First-principles data

- OsPSb (Pmn21): GGA-PBEsol (remark: doubtful) orientationally averaged electronic relative permittivity ε_r,∞ 20.89, mean κ_lat (T = 300 K) 30.21 W m⁻¹ K⁻¹, isotropic average of the lattice thermal conductivity tensor at 300 K in the absence of isotopic disorder 31.32 W m⁻¹ K⁻¹, orientationally averaged refractive index in the long-wavelength limit 4.570
- BiNbO4 (Cmc21), ε_biax = -1% in the (001) plane: r²SCAN orientationally averaged electronic relative permittivity ε_r,∞ 5.875, orientationally averaged refractive index in the long-wavelength limit 2.424
- Fr2K4I4BrCl (Cm): r²SCAN orientationally averaged electronic relative permittivity ε_r,∞ 2.665, orientationally averaged refractive index in the long-wavelength limit 1.632
- AgTeS (P1): GGA-PBEsol (remark: doubtful) orientationally averaged electronic relative permittivity ε_r,∞ 19.38, orientationally averaged refractive index in the long-wavelength limit 4.402